Simulation summary

## amorphous gallium-zinc oxide (1:5 Ga:Zn), O atom (neighbours Ga at 1.84 Å (which has 3 O), Zn at 1.98 Å (4 O), Zn at 2.01 Å (4 O), Zn at 2.26 Å (5 O); 2.86 Å from the defect) at an O vacancy (charge 0; the missing O was bonded to 2 Ga and 1 Zn; nearest metals Ga at 1.4 Å, Ga at 1.6 Å, Zn at 1.7 Å, Zn at 3.3 Å and Zn at 3.4 Å), spectrum broadened by 1 eV, photon energies calibrated using the experimental ZnO peak
r²SCAN with a full core hole results
remark: such values missed their lab check; a learned potential made the glass
photon energy at which the O K-edge absorption cross section first reaches 0.25 Mb: 531.97 eV
E_centroid (O K-edge XAS, 528–548 eV): 538.60 eV
photon energy of the 1st of 2 absorption maxima at the oxygen K edge: 534.8 eV
O K-edge photoabsorption peak location (no. 2 of 2): 538.5 eV

## amorphous gallium-zinc oxide (1:1 Ga:Zn), O atom (neighbours Ga at 1.83 Å (which has 4 O), Zn at 1.91 Å (4 O), Zn at 1.94 Å (3 O); 3.03 Å from the defect) at an O vacancy (charge 0; the missing O was bonded to 1 Ga and 2 Zn; nearest metals Ga at 1.5 Å, Zn at 1.6 Å, Zn at 1.8 Å, Zn at 2.9 Å and Zn at 3.8 Å), spectrum broadened by 1 eV, photon energies calibrated using the experimental ZnO peak
LAK with a full core hole on r²SCAN geometries results
remark: such values missed their lab check; a learned potential made the glass
photon energy at which the O K-edge absorption cross section first reaches 0.25 Mb: 531.92 eV
E_centroid (O K-edge XAS, 528–548 eV): 538.40 eV
oxygen K-shell absorption peak energy Ep (only peak): 535.3 eV

## amorphous Ga2O3, O atom (neighbours Ga at 1.84 Å (which has 4 O), Ga at 1.92 Å (4 O), Ga at 1.95 Å (4 O)), defect-free, quenched sample 7, rearranged to a lower form, 1 eV broadening, energy scale calibrated to ZnO's measured peak
r²SCAN with a full core hole results
remark: such values missed their lab check; a learned potential made the glass
photon energy at which the O K-edge absorption cross section first reaches 0.25 Mb: 533.13 eV
E_centroid (O K-edge XAS, 528–548 eV): 538.86 eV
photon energy of the 1st of 2 absorption maxima at the oxygen K edge: 534.4 eV
O K-edge photoabsorption peak location (no. 2 of 2): 542.3 eV

## a-In–Ga–Zn–O with cation ratio In:Ga:Zn = 3:1:2, mean spectrum of 56 random O atoms, defect-free, 1 eV broadening, energy axis calibrated against the measured ZnO peak
LAK with a full core hole on r²SCAN geometries results
remark: such values missed their lab check; a learned potential made the glass
photon energy at which the O K-edge absorption cross section first reaches 0.25 Mb: 531.65 eV
E_centroid (O K-edge XAS, 528–548 eV): 538.42 eV
oxygen K-shell absorption peak energy Ep (only peak): 534.0 eV